{"compound": "Cu(111) with B at the transition state for inward diffusion", "system": "2.0 B atoms/nm², between its most stable site on the surface and that up to 2.15 Å deep", "method": "rev-vdW-DF2", "B local-mode frequency, lower of two normal to the migration path, host frozen [1/cm]": 308, "vibrational wavenumber of B in the frozen host (upper of two modes normal to the path) [1/cm]": 734}
{"compound": "Ag substituting for Ta in amorphous Ru37Ta37N26", "system": "mean over sites", "method": "PBEsol on r2SCAN geometries", "remark": "not checked against measurements; a learned potential made the glass; only 2 sites gave a value", "E_sub (vs. bulk Ag and bulk Ta) [eV]": 3.08}
{"compound": "gas-phase reaction W(CO)5(PH3) → W(CO)5 + PH3", "method": "PBE0-D3(BJ)", "remark": "this method missed its lab check", "BDE at 298 K [kJ/mol]": 169.6, "entropy of reaction at 298 K and 1 bar [J/(mol K)]": 155}
{"compound": "rutile titanium dioxide", "system": "interstitial H (H_i), charge 0, spin 1/2, about C1 symmetry, nucleus: O with 3 Ti at 1.88 to 1.98 Å, 1.98 Å from the atom with the most spin", "method": "r2SCAN on HSE06 geometries", "¹⁷O quadrupole coupling constant [MHz]": 1.07, "Voronoi atomic spin population ρ [electrons]": 0.014}
{"compound": "SiO2(101) (α-cristobalite, 4.9 NH2/nm²)", "system": "band of the symmetric N-H stretch of weakly hydrogen-bonded NH2 bonded to Si (the lower in wavenumber of 2 such; 4 modes per cell) at the reacting site before the step N-H* + HfCl4 → N-HfCl3* + HCl, 1.6 nm² cell", "method": "HSE06-D3(BJ)", "remark": "not checked against measurements; one of several forms of this termination", "infrared intensity per cell for polarization perpendicular to the surface [km/mol]": 23}
{"compound": "carbon (C)", "space_group": "No. 227", "system": "undissociated screw dislocation, Burgers vector 1/2⟨110⟩, line along ⟨110⟩, lowest core structure found, dipole array with cores 10 Å apart", "method": "r²SCAN", "remark": "the same calculation in HSE06 missed its lab check", "highest occupied level relative to the bulk VBM (bulk band gap 4.38 eV) [eV]": 0.03, "lowest empty electronic level referenced to the bulk Ev (Eg,bulk = 4.38 eV) [eV]": 3.66}
{"compound": "the first transition state in the aqueous cleavage of the Si-O bond of SiF3-OB(OH)2 (a cluster model of borosilicate glass) by HF", "system": "3 further explicit waters, etchant at 1 mol/L, associative path; at this point: Si-F forms and H transfer", "method": "ωB97M-V/SMD//B3LYP-D4", "WBI of the Si–O bond to the leaving group": 0.75, "IAO net charge q(Si) of the central atom [e]": 2.11, "leaving-oxygen IAO charge [e]": -0.87, "Wiberg bond index (WBI) for the incipient Si–F bond": 0.15}
{"compound": "Ru(0001) with a quarter monolayer of atomic oxygen adsorbed at hcp hollows in a (2×2) arrangement", "system": "C atom (bonded to H, 2 C and Ru; one of 5 alike) of intact adsorbed RuCpEt(CO)2, coverage 0.99 per nm²", "method": "r2SCAN ΔSCF on r2SCAN+rVV10 geometries", "remark": "its lab check passed, but had no case like this; at best metastable, as a reacted form is lower", "C 1s XPS peak position on a Fermi-referenced binding-energy scale calibrated with one measured line [eV]": 284.72}
{"compound": "low-density amorphous structure of InGaZnO4 at 4.75 grams per cubic centimetre", "system": "O atom (bonded to 2 In, 1 Ga and 1 Zn; 2.59 Å from the defect) at an O vacancy (charge 0; the missing O was bonded to 3 In and 1 Ga; nearest metals In at 2.0 Å, Ga at 2.0 Å, In at 2.2 Å, In at 2.5 Å and Zn at 3.5 Å)", "method": "r²SCAN", "remark": "such values missed their lab check; a learned potential made the glass", "¹⁷O NMR quadrupolar coupling parameter C_Q [MHz]": -2.14, "EFG asymmetry parameter η": 0.62}
{"compound": "unsupported 6-cation-layer (001) slab cleaved from ferroelectric o-HfO2 (Pca21)", "system": "polar axis c, 1×2 cell, with 2 × (OH⁻ added on the positive face and H⁺ added on the negative face), doped with 1 Ti for Hf per 52 Å² cell, dopants in the middle layers", "method": "r2SCAN on r2SCAN+rVV10 geometries", "remark": "not checked against measurements; sensitive to the arrangement of H; its sign can depend on which middle layer the dopants took", "change in vacuum-level discontinuity on dopant incorporation (surface with positive polarization charge minus surface with negative polarization charge) [eV]": 0.00}
{"compound": "iridium (Ir)", "space_group": "No. 225", "system": "surface step with line direction [010] on the (100) plane, unreconstructed, one layer high, from the vicinal (301) surface with terraces 5.8 Å wide, for the Ir atom with 6 neighbours within 3.25 Å", "method": "GGA-PBEsol", "outward displacement from the bulk position normal to the vicinal surface [angstrom]": -0.18, "average bond length change relative to bulk [%]": -3.3, "centre of the occupied d band (εd − EF) [eV]": -2.71}
{"compound": "gas-phase dissociative electron attachment e⁻ + GaF3(NHMe2) → GaF2(NHMe2) + F⁻", "method": "ωB97M-V//ωB97X-D3(BJ)", "remark": "not checked against measurements", "thermodynamic threshold (T = 0 K) [eV]": 2.32}
{"compound": "hexagonal La2O3", "space_group": "P-3m1", "system": "Cr on La's site, in its lowest form at each charge", "method": "DD-r2SCAN", "remark": "not checked against measurements", "defect relaxation volume for q = 0 [Å³]": -4.3}
{"compound": "elementary step Al(CH3)I* + * → AlI* + CH3* on Mo(110)", "method": "harmonic transition-state theory on r2SCAN+rVV10//rev-vdW-DF2", "remark": "the same calculation in rev-vdW-DF2 missed its lab check on barriers; an adsorbate has partly split; a pose with a barely broken bond is lower; no saddle, as the path falls straight to the products", "log10 of the forward rate constant in s⁻¹ at 200 °C": 0.2, "log10 of the forward rate constant in s⁻¹ at 300 °C": 2.2, "log10 of the forward rate constant in s⁻¹ at 400 °C": 3.6}
{"compound": "monoclinic hafnia", "system": "interstitial H complexed with Sn replacing Hf (H_i–Sn_Hf), charge +1", "method": "r²SCAN", "mean Bader charge per atom for 3 O atoms lying 3.1 Å from the defect center [e]": -1.35, "Bader charge on a single Hf atom at 3.1 Å from the defect centre [e]": 2.64, "Bader charge on a single O atom at 3.2 Å from the defect centre [e]": -1.31, "Bader charge on a single O atom at 3.3 Å from the defect centre [e]": -1.34, "Bader charge on a single O atom at 3.6 Å from the defect centre [e]": -1.30, "Bader charge on a single Hf atom at 4.1 Å from the defect centre [e]": 2.65}
{"compound": "organosilicate glass (SiCOH) with CH3/Si = 1/3 (Si30C10O55H30 model)", "system": "one N2 molecule, at one cell's bottleneck, centred 0.53 Å from the nearest atom of the undisturbed glass, closest contact N to H 2.46 Å", "method": "r2SCAN+rVV10", "remark": "not checked against measurements; the glass is a bond-switching model", "bottleneck energy of the easiest permeation path through the glass, relative to the permeant in vacuum [eV]": 0.56, "migration energy Em (deepest site to the peak of the lowest-barrier path across the glass) [eV]": 0.81, "zero-point energy correction to the permeation barrier [eV]": 0.04}
{"compound": "gaseous Si(tBu)Cl3⁺", "system": "doublet, cation of: (tert-butyl)trichlorosilane", "method": "ωB97X-D3(BJ)", "zero-point vibrational energy (ZPVE) [eV]": 3.436}
{"compound": "PtSi", "space_group": "Pnma", "system": "Ti on Pt's site", "method": "r²SCAN", "remark": "not checked against measurements; the crystal distorts easily, so it may depend on the cell", "formation energy above that of the most favorable Ti site, at the Pt-rich extreme where the formation energy of a native defect falls to zero [eV]": 0.00, "formation energy above that of the most favorable Ti site, at the Si-rich extreme where the formation energy of a native defect falls to zero [eV]": 0.00, "formation energy relative to the most stable Ti site, at the midpoint of the chemical potential range [eV]": 0.00}
{"compound": "amorphous phase of In-Ga-Zn-O with 1:2:1 cation stoichiometry", "system": "Ga atom (with a share of the trapped electrons; neighbours O at 1.89, 1.94, 1.95 and 2.07 Å; nearest metal In at 2.75 Å; 1.75 Å from the defect) at an O vacancy (charge 0; the missing O was bonded to 1 In and 2 Ga; nearest metals In at 1.6 Å, Ga at 1.7 Å, Ga at 2.1 Å, Ga at 3.5 Å and Ga at 3.7 Å)", "method": "LAK ΔSCF on r2SCAN geometries", "remark": "not checked against measurements; a learned potential made the glass", "Ga 2p BE shift vs. mean Ga BE of the defect-free film [eV]": -0.46}
{"compound": "wurtzite GaN doped with 25% In on the cation sites", "system": "stress-free, one quasi-random Ga36In12N48 cell, uniform polarization reversal through the layered hexagonal structure", "method": "LDA", "remark": "not checked against measurements", "energy barrier to polarisation reversal, ΔEb [meV per formula unit]": 440.3, "ΔE(reversed − initial), same dopant site occupancy [meV per formula unit]": 0.6, "half the switched polarization along c [μC/cm²]": 128.7}
{"compound": "the aqueous oxidation of the Ge-H bond of Ge(SiH3)F2-H (a cluster model of SiGe) by HO2⁻", "system": "3 further explicit waters, etchant at 1 mol/L, multistep oxidation", "method": "ωB97M-V/C-PCM//B3LYP-D4", "remark": "this method missed its lab check; the change with temperature is unreliable; probably too high, as this functional overestimates saddles with a long O-O bond; ωB97M-V's barriers for Ge and SiGe are far above those from measured etch rates", "lg(k/s⁻¹) per bond from Eyring theory at 80 °C and c(etchant) = 1 mol/L": -5.8}
{"compound": "reaction Rh(CH2CHCH2)(CO)2(g) + 1/2 H2(g) → Rh(s) + CH3CHCH2(g) + 2 CO(g)", "method": "RPBE//rev-vdW-DF2", "remark": "this method missed its lab check, putting depositions too far uphill", "electronic reaction energy ΔEr [eV]": 0.76, "reaction free energy at 200 °C with each gas at 1 bar [eV]": -0.31, "reaction free energy at 300 °C with each gas at 1 bar [eV]": -0.53, "reaction free energy at 400 °C with each gas at 1 bar [eV]": -0.74}
{"compound": "gaseous CBrI⁺", "system": "doublet, cation of: bromoiodomethylene", "method": "ωB97X-D3(BJ)", "C-Br internuclear distance [angstrom]": 1.737, "C-I internuclear distance [angstrom]": 1.933, "Br–C–I valence angle [degrees]": 139}
{"compound": "diamond cubic Si", "space_group": "Fd-3m", "system": "interstitial Zr, net spin 2 μB at charge +2 and 3 μB at charge +1", "method": "HISS", "remark": "the spin is unsure", "configuration-coordinate difference ΔQ between the q = +2 and q = +1 equilibrium geometries [amu^½ Å]": 0.93, "maximum atomic displacement between charge states +2 and +1 [angstrom]": 0.06}